{"compound": "YAG (Y₃Al₅O₁₂)", "space_group": "No. 230", "system": "interstitial C atom (Cᵢ), with the pure elements as reservoirs", "method": "DFT-HSE06", "remark": "a lower state may be missing; not checked against measurements", "ΔH_f (E_F = E_VBM + E_g/2) [eV]": 5.98, "energetically most favorable charge state, Fermi level halfway between VBM and CBM [e]": 2, "ΔE_f(q = +4) with the Fermi energy at the VBM [eV]": -5.99, "ΔE_f(q = +2) with the Fermi energy at the VBM [eV]": -0.31, "ΔE_f(q = +1) with the Fermi energy at the VBM [eV]": 3.23, "ΔE_f(q = 0) with the Fermi energy at the VBM [eV]": 7.26}
{"compound": "reaction Ru(CH₃)Cl(CO)₃* + H* → RuCl(CO)₃* + CH₄* on the Ru(0001) surface", "method": "harmonic transition-state theory on rev-vdW-DF2", "remark": "this method missed its lab check on barriers; a much lower path may exist", "log10 of the forward reaction rate per site in s⁻¹ at unit coverages and 200 °C": -0.5, "log10 of the forward reaction rate per site in s⁻¹ at unit coverages and 300 °C": 1.9, "log10 of the forward reaction rate per site in s⁻¹ at unit coverages and 400 °C": 3.6, "log10 of the reverse reaction rate per site in s⁻¹ at unit coverages and 300 °C": -2.6}